Compound & System & Method & Remark & Result \\
\hline
CH₃CH* -> CH₂CH* + H* on δ-Ni₂Si(100) with Ni termination, in the b < a < c setting & - & RPBE//rev-vdW-DF2 & not checked against measurements & reaction energy for separately adsorbed reactants and products 0.05 eV \\
Si(111) covered by 1 ML H (one per top Si atom) & etch step H(g) → H (on its neighbour Si), with none of the surface's bonds parted (the first reaction of H• near the Si-Si back bond of (*Si)3SiH), surface area of 1.15 nm² per cell & rev-vdW-DF2//r²SCAN+rVV10 & not checked against measurements & reaction energy ΔE_r from the isolated reactants to the product -0.59 eV \\